First-principles data

With r2SCAN, we obtain for Ba2Zn2O2SeTe (P3m1) a mean atomic volume of 24 Å^3/atom. Calculations on neutral antisite Al on the Mo sublattice in Al$_5$MoNbTi (P4/mmm, tetragonal) (32-atom host supercell, chemical potentials taken from the elemental phases) with HSE06 (remark: doubtful: it includes the strain energy of another functional's geometry) yield an energy of formation of -0.9 eV. Calculations on Ga₂SeSTe (Cc) with SG4 yield a polycrystalline P-wave velocity of 3.200 km s⁻¹, a polycrystalline transverse sound velocity of 1.948 km s⁻¹ and a Debye temperature from elastic constants of 215.3 K. Calculations on Au$_3$Bi$_2$In$_2$ (C2/m, monoclinic) with mBEEF yield a near-Fermi-level density of states (DOS, window half-width ≈ 0.2 eV) of 0.382 states/eV per atom.